Task: estimate the transition-state theory on rev-vdW-DF2//r2SCAN+rVV10 result for the reaction Mo(CO)6 → Mo(CO)5* + CO on monoclinic HfO2(-111) chlorinated to 2.3 Cl/nm² at terminal sites and 6.9 Cl/nm² at bridging sites (1.31 nm² surface unit cell, gas-phase pressure of 10 Pa) (remark: not checked against measurements; includes the strain of a crowded layer).
Answer: Ea,des of the gaseous product at 250 °C (Arrhenius) 0.07 eV and log10 k_des (k_des in s⁻¹) for the gaseous product at 250 °C 13.0